DFT results

- Y$_2$O$_3$(111) (bixbyite, clean surface), surface Y atom (bonded to 5 O, and to Cl of the adsorbate; 1.1 Å below the adsorbate-free surface's top heavy atom; Y-O 2.17 to 2.55 Å, Y-adsorbate Cl 2.91 Å) beside reacted HfCl4 (split into Cl3Hf (on O and Y) and Cl (on Y)), at a coverage of 0.52/nm²: HSE06 ΔSCF on r²SCAN+rVV10 geometries (remark: its lab check passed, but had no case like this; its calibration, in a metal, may not carry over; other products may be lower; less sure for a transition metal in a compound) core-level Y 3d5/2 binding energy (from the vacuum level of the adsorbate-free surface, calibrated to one measured line) 161.62 eV